| Crystal | Symmetry | Case | Method | Remark | Result |
|---|---|---|---|---|---|
| reaction MoO2(acac)2(g) + 6 SiH(CH3)3(g) → Mo(s) + 6 Si(CH3)3(OH)(g) + 5/2 CHCCCH(g) + 9/2 H2(g) | - | acac: acetylacetonate | ωB97M(2) with measured sublimation enthalpies | the same calculation in ωB97M-V missed its lab check | 298 K reaction enthalpy 4.80 eV |
| aqueous cleavage of the B-O bond of [B(OH)3-OSiH3]⁻ (a cluster model of borosilicate glass) by HF with H3O⁺ | - | 3 further explicit waters, etchant at 1 mol/L, its parts already together, dissociative path | LC-ωPBE-D3(BJ)/SMD//B3LYP-D4 | this method missed its lab check | activation free energy at 25 °C (largest rise from the reactants or any earlier minimum) 34.9 kJ/mol; log10 of the per-bond transition state theory rate in s⁻¹ at 25 °C with 1 M preformed etchant complex 6.7 |
| cubic calcium difluoride | - | point defect P$_\text{Ca}$ | r2SCAN | this charge state isn't settled | d$_{NN}$(P–F) at q = +3 1.59 Å; P displacement from the ideal lattice site, charge state +3 0.59 Å; d$_{NN}$(P–F) at q = +1 1.79 Å; P displacement from the ideal lattice site, charge state +1 0.48 Å; d$_{NN}$(P–F) at q = 0 1.72 Å; P displacement from the ideal lattice site, charge state 0 0.33 Å |
| hydroxylated anatase TiO2(001), with 4.7 terminal OH per nm², after adsorbing 1.6 HF per nm² | - | 1.28 nm² cell | HSE06//r2SCAN+rVV10 | a rebuilt layer, which a real surface needn't reach | highest occupied state of the slab's upper half relative to the vacuum level -8.40 eV; LUMO level of the upper half of the slab relative to vacuum -4.45 eV |
| aqueous [Zr(O2)(OH)2(H2O)2] | - | roughly trigonal prismatic, singlet, ligand bound by 2 O; ligand, in any protonation state: peroxide | ωB97M-V/SMD//B3LYP-D4 with no outer waters | - | intrinsic atomic orbital partial charge on zirconium 1.74 e; q$_{IAO}$(O$_2$ ligand) -1.11 e; mean IAO fragment charge per aquo ligand 0.18 e; average net charge per OH⁻ ligand from IAO population analysis -0.49 e; maximum hydrogen IAO charge 0.439 e |
| gas-phase oxidative addition Ru(tmm)(CO)2 + SiH2Cl2 → Ru(SiH2Cl)(tmm)Cl(CO)2 | - | tmm: trimethylenemethane | r2SCAN-D4//ωB97X-D3(BJ) | the same calculation in ωB97M-V missed its lab check on activation energies | enthalpy barrier at 298 K with respect to the free reactants on the singlet potential energy surface -15.2 kJ/mol |
| the Σ9 (114)[1-10] symmetric tilt grain boundary in bcc Fe | - | - | RPBE | not checked against measurements | interfacial work of separation 3.19 J/m2 |
| amorphous InGaZnO4 (cooled at 270 K/ps) | - | O atom (bonded to 1 In and 2 Ga at 1.87 to 2.23 Å), defect-free, quenched sample 1 | r2SCAN | such values missed their lab check; a learned potential made the glass | ¹⁷O quadrupolar coupling constant C_Q 3.71 MHz; η (EFG) 0.62 |
| the gas-phase reaction Mo(nPr)F5 → MoF5 + nPr | - | - | a collision-limit estimate on r2SCAN-D4//PBE0-D3(BJ) | not checked against measurements | log10(k∞,max/s⁻¹) at 200 °C 7.0; log10(k∞,max/s⁻¹) at 300 °C 9.3; log10(k∞,max/s⁻¹) at 400 °C 11.0 |
| (Zn, Si)-codoped w-AlN with Zn on 4.17% and Si on 4.17% of cation sites | - | stress-free, one quasi-random Al44Zn2Si2N48 cell, single domain | r2SCAN+rVV10 | not checked against measurements | e$_{33}$ 1.45 C/m2; e$_{31}$ -0.58 C/m2; e$_{15}$ -0.31 C/m2; e31,f -0.99 C/m2 |
| an isolated pair of neutral Hf atoms | - | lowest electronic state found, head-on collision, by centre-of-mass energy | scalar-relativistic r2SCAN | not checked against measurements; lacks spin-orbit coupling, which matters here | turning-point distance for a collision energy of 1 eV 1.892 Å; turning-point distance for a collision energy of 3 eV 1.807 Å; turning-point distance for a collision energy of 10 eV 1.638 Å; turning-point distance for a collision energy of 30 eV 1.438 Å; turning-point distance for a collision energy of 100 eV 1.189 Å |
| a-SiO$_2$ (4.1 OH/nm²) | - | trimethylaluminium adsorbed on a full inhibitor layer of bis(dimethylamino)dimethylsilane (bound by SiMe2(NMe2)2 + H* → SiC4H12N* + C2H7N; 2.1 per nm²), 1.45 nm² cell | transition-state theory on r2SCAN+rVV10 | not checked against measurements; one patch of a glass that a learned potential made; the slab has a lower form; with estimated vibrations | activation energy of non-dissociative desorption at 250 °C (Arrhenius) 1.26 eV; base-10 logarithm of the Arrhenius A factor for non-dissociative desorption in s⁻¹ at 250 °C 18.9; decadic logarithm of the molecular desorption rate constant in s⁻¹ at 150 °C 3.9; decadic logarithm of the molecular desorption rate constant in s⁻¹ at 250 °C 6.7; decadic logarithm of the molecular desorption rate constant in s⁻¹ at 350 °C 8.7 |
| gaseous FeH(CO)4 | - | name: tetracarbonylhydridoiron | ωB97X-D3(BJ) | - | Fe–H interatomic distance 1.526 Å; length of the shortest bond between central Fe and ligand C 1.823 Å; longest Fe–C distance from the central atom to a ligand 1.837 Å; smallest ∠(C–Fe–C) 98 °; maximum C–Fe–C valence angle 152 °; smallest C–Fe–H bond angle 79 ° |
| the gas-phase reaction SiH3N(C(CH3)(NCH3))(CH3) → SiH3NC(CH3)(NCH3) + CH3 | - | - | a collision-limit estimate on ωB97M(2)//PBE0-D3(BJ) with Lindemann falloff | not checked against measurements; a species has a lower, rearranged form | log k upper limit (base 10, k in s⁻¹) at 300 °C and 100 Pa N$_2$ -12.8 |
| Rh cluster with 2 atoms on Al(111) | - | lowest form found, including any reaction with the surface | PBEsol | the same calculation in r2SCAN+rVV10 missed its lab check; it reacts with the surface, and a lower structure may well be missing | binding energy per atom relative to isolated adatoms (positive = bound) 0.10 eV; excess energy per atom relative to the bulk metal 0.14 eV; cohesive energy per atom of the adsorbed cluster, including its bonding to the surface, vs. free atoms (positive = bound) 6.53 eV |
| tmeda adsorbed on Al/Co-terminated CoAl(110) | - | tmeda: tetramethylethylenediamine | RPBE//rev-vdW-DF2 | the same calculation in rev-vdW-DF2 missed its lab check | chemisorption or physisorption energy (negative if bound) 0.26 eV; ΔE$_{form}$ with CH$_4$, NH$_3$ and H$_2$ gases as the energy reference 7.41 eV |
| Rh(211): BHOC(CH$_3$)(CHC(CH$_3$)(O))* -> BOC(CH$_3$)(CHC(CH$_3$)(O))* + H* | - | - | rev-vdW-DF2 | this method missed its lab check; a bond is so stretched that an adsorbate may be little more than its pieces | energy barrier for the surface reaction from the adsorbed initial state 0.00 eV |
| F loss from SiF$_2$I* to give SiFI* and F* on Si-terminated C49-TiSi$_2$(021) (a axis shortest, b axis longest) | - | - | harmonic transition-state theory on RPBE//rev-vdW-DF2 | - | log10 of the reverse rate constant in s⁻¹ at 300 °C, per site at unit coverages 6.8 |
| the aqueous equilibrium [Cu(C3H2O4)(H2O)3] + C3H2O4²⁻ ⇌ [Cu(C3H2O4)2(H2O)]²⁻ + 2 H2O | - | ligand, in any protonation state: malonate | r2SCAN-D4/SMD//B3LYP-D4 with 12 explicit outer waters | the same calculation in ωB97M-V/SMD missed its lab check; the method's mean absolute error on like measurements is 1.9 log units | log₁₀ K$_{bind}$ (25 °C) 1.3 |
| antipolar Pbca phase of Hf$_{0.5}$Zr$_{0.5}$O$_2$ with In and Ta substituted on 12.5% and 12.5% of the cation sites, respectively | - | stress-free, one quasi-random Hf12Zr12In4Ta4O64 cell | PBEsol | not checked against measurements | energy above the polar orthorhombic phase (Pca2_1) -12.6 meV per formula unit |
| amorphous indium gallium oxide (In:Ga = 3:1 in atomic ratio) with interstitial chlorine | - | at a site where it rests at charge -1 as a chloride ion, with Cl bonded to In at 2.47 Å, In at 2.64 Å, Ga at 2.69 Å, Fermi level at the conduction band minimum, against ½Cl2 | HISS | a learned potential made the glass; not checked against measurements; one site in one model | E$_{form}$, charge state -1 -0.23 eV |
| the product complex of the gas-phase reaction MoF6 + Si(OH)(NH2)3 → Mo(OSi(NH2)3)F5 + HF | - | singlet; second reactant: a molecular model of a silanol on nitride; surface modeled: silicon nitride | ωB97X-D3(BJ) | - | hydrogen–fluorine distance for the bond that the reaction forms 0.97 Å; H-F MBO (bond formed on reaction) 0.86 |
| Si3H8 adsorbed on Si-terminated ZrSi2(021) (axes c < a < b) | - | - | optB88-vdW//rev-vdW-DF2 | the same calculation in rev-vdW-DF2 missed its lab check; a pose with a barely broken bond is lower; some starts fell apart, so it may be short-lived | chemisorption or physisorption energy (negative if bound) -0.83 eV; formation energy w.r.t. SiH$_4$(g) + H$_2$(g) -0.63 eV |
| AbbA BcA-stacked parallel ZrS$_2$-on-GaSe heterobilayer | - | sites lettered from the bottom, anions in capitals, strained to a common lattice | rev-vdW-DF2 with spin-orbit coupling | not checked against measurements | valence band edge vs. the vacuum level above the top surface (at 0.14 of the way along Γ→K) -6.000 eV; wavefunction weight on layer 1 from the bottom at the valence band edge E$_v$ 88 %; wavefunction weight on layer 2 from the bottom at the valence band edge E$_v$ 12 %; CBM energy at the M point referenced to the top-surface vacuum level -5.426 eV; proportion of the conduction-band-edge state localised in layer 1 from the bottom 1 %; proportion of the conduction-band-edge state localised in layer 2 from the bottom 99 % |
| wurtzite BeO | P63mc | B on Be's site, charge -1, B relaxed off the site, no free-carrier scattering, averaged over directions | r2SCAN + T-matrix and Boltzmann transport | this method missed its lab check on dopants that give free carriers; the defect's scattering is probably a little low | 300 K lattice thermal conductivity at a defect density of 1E17 cm-3 353 W/(m·K); lattice thermal conductivity at room temperature for a defect concentration of 1 × 10¹⁸ cm⁻³ 346 W/(m·K); κ$_L$ at room temperature with 1 × 10¹⁹ defects/cm³ 292 W/(m·K); lattice contribution to the thermal conductivity at room temperature with 1 × 10²⁰ defects per cm³ 134 W/(m·K); phonon heat conductivity for 1 × 10²¹ defects per cubic centimeter at room temperature 36.3 W/(m·K) |
| gas-phase dissociative ionization e⁻ + SiHMe(OEt) → SiMe(OEt)⁺ + H + 2 e⁻ | - | - | ωB97M-V//ωB97X-D3(BJ) | not checked against measurements | thermochemical onset at 0 K 9.96 eV |
| a parallel bilayer of MoS2 sliding from AbA BcB to AbA CaC stacking | - | at -4% biaxial strain, sites lettered from the bottom, anions in capitals | r2SCAN+rVV10 | this method missed its lab check | Frenkel–Kontorova width of a shear-type domain wall 4.85 nm |
| amorphous HfO2 with 6.7 OH per nm² | - | reaction O-H* + HfCp2Cl2 → O-Hf(C5H5)2Cl* + HCl (HfCp2Cl2 = dichlorobis(cyclopentadienyl)hafnium) at a full inhibitor layer of acetic acid (bound by AcOH + OH* → C2H3O2* + H2O; 6.7 per nm²), less one molecule per cell,, 1.19 nm² cell, gas at 10 Pa | transition-state theory on ωB97M-V//r2SCAN+rVV10 | not checked against measurements; a lower path may exist; a surface atom is drawn up, over an unknown barrier; an unconfirmed saddle; one patch of a glass that a learned potential made; with estimated vibrations | log10 of the net turnover frequency in s⁻¹ at 150 °C, neglecting competing reactions -12.5; log10 of the net turnover frequency in s⁻¹ at 250 °C, neglecting competing reactions -10.2; log10 of the net turnover frequency in s⁻¹ at 350 °C, neglecting competing reactions -8.6 |
| corundum-type gallium sesquioxide | - | point defect P$_\text{i}$, with the pure elements as reservoirs | HSE06 | a lower state may be missing; not checked against measurements | E$_{form}$ at the VBM (q = +3) -6.36 eV; E$_{form}$ at the VBM (q = +1) 1.56 eV |
| a bilayer of GaSe-type In2SSe (S-In-In-Se from the bottom) on InSe sliding from AbbA BccB to AbbA CaaC stacking | - | sites lettered from the bottom, anions in capitals, strained to a common lattice | LDA | not checked against measurements | lattice constant a 3.913 Å; change in the electrostatic potential discontinuity, top-side minus bottom-side vacuum -16.7 mV; switchable 2D polarization (half the absolute change in out-of-plane dipole moment per unit area) 0.074 pC/m; sliding barrier (out of AbbA BccB stacking) 22.87 meV per unit cell; sliding barrier per area (out of AbbA BccB stacking) 1.725 meV/Å²; sliding barrier (out of AbbA CaaC stacking) 21.59 meV per unit cell |
| single Pt adatom on Pt(110)-(1×2), with missing rows | - | - | transition-state theory on PBEsol with r2SCAN+rVV10's prefactor | the same calculation in r2SCAN+rVV10 missed its lab check on barriers | per-path rate constant for hopping in the direction with the second-lowest barrier at 25 °C 1.6e-15 s⁻¹; per-path rate constant for hopping in the direction with the second-lowest barrier at 100 °C 4.6e-10 s⁻¹; per-path rate constant for hopping in the direction with the second-lowest barrier at 250 °C 0.00080 s⁻¹; per-path rate constant for hopping in the direction with the second-lowest barrier at 400 °C 2.3 s⁻¹ |
| zirconium | P6$_3$/mmc | vacancy-trapped hydrogen, H next to 3 Zr | PBEsol on rescaled r2SCAN geometries | - | interstitial H–vacancy binding energy without zero-point correction (positive = attractive) 0.21 eV; energy released when the vacancy captures an interstitial H atom (positive if exothermic, with r²SCAN zero-point correction) 0.18 eV |